First-principles data

formula  system  functional  remark  lower end of the estimated range of log10 of the TiN(100) versus SiO2 uptake-rate ratio at 150 °C  lower end of the estimated range of log10 of the TiN(100) versus SiO2 uptake-rate ratio at 250 °C  lower end of the estimated range of log10 of the TiN(100) versus SiO2 uptake-rate ratio at 350 °C  upper limit of the base-10 logarithm of the uptake rate on TiN(100) relative to SiO2 at 150 °C  upper limit of the base-10 logarithm of the uptake rate on TiN(100) relative to SiO2 at 250 °C  upper limit of the base-10 logarithm of the uptake rate on TiN(100) relative to SiO2 at 350 °C
bare TiN(100) versus amorphous SiO2 with 4.1 OH per nm²  initial uptake of RuO4 after the inhibitor acetylacetone (enol) (100 Pa; a layer with a one-molecule gap in each cell wherever it stays), precursor at 10 Pa  transition-state theory on r²SCAN+rVV10 (no better than guessing on published processes)  this method missed its lab check on sticking probabilities; first steps on ideal surfaces, not a film's selectivity; one patch of a glass that a learned potential made; the limits are for a further step that takes 1 s or no time; the slab has a lower form; this approach missed its lab check on selectivity; uptake on TiN(100) is rough  11.3  10.0  9.1  23.4  22.0  21.1